compound, case, method, remark, "E_B, positive when bound, relative to interstitial H 4.7 Å deep in amorphous InGaZnO4, E_F = E_CBM of amorphous InGaZnO4 [eV]"
vacant Ga site with added H near the interface between amorphous Al2O3 and the amorphous InGaZnO4 beneath it, 2.2 Å into the a-InGaZnO4 from interface 1, HSE06, one site in one model; an unsure charge correction; the passivant doesn't stay bonded at the defect; includes a wider rearrangement of the stack; its depth differs with its charge; not checked against measurements, 0.51